First-principles data

- gaseous Mg(OEt)2, name: diethoxomagnesium: ωB97X-D3(BJ) distance between the central Mg atom and a coordinating O atom 1.763 Å, O-Mg-O bond angle 180 °
- gaseous Mg(acac)2(NMe3), acac: acetylacetonato: PBE0-D3(BJ) interatomic distance between the central magnesium atom and the oxygen atom of the ligand 2.000 Å, interatomic distance between the central magnesium atom and the nitrogen atom of the ligand 2.207 Å, IAO net atomic charge on the central magnesium atom 1.64 e, net Bader charge on the Mg center 1.76 e